Q: What does PET-MAD-S 1.6 (machine-learned potential) give for GeSi₄C₄Sn [Cm]?
A: The Hill-averaged shear modulus GH is 119.0 GPa, the E_VRH is 286.9 GPa, the ν (Hill average) is 0.206, the empirically predicted hardness HV is 17.96 GPa, the polycrystalline longitudinal sound velocity is 8.440 km s⁻¹ and the aggregate shear-wave velocity VS is 5.138 km s⁻¹.

Task: estimate the DFT-r2SCAN result for ordered InP₀.₈₇₅Sb₀.₁₂₅ [P4̄m2] (constrained to the In₈As₇Sb lattice).
Answer: Hill-averaged shear modulus GH 30.36 GPa, E_VRH 73.13 GPa, c11 86.72 GPa, c12 10.09 GPa and c13 26.84 GPa